Calculated properties

GGA-PBEsol predicts that SrCuGa₂Al (I4̄m2) has a bulk elastic modulus of 68 GPa.

DFT-LDA gives a 2D sheet of InSbSe₃ (remark: doubtful) a VBM depth below vacuum of 5.45 eV.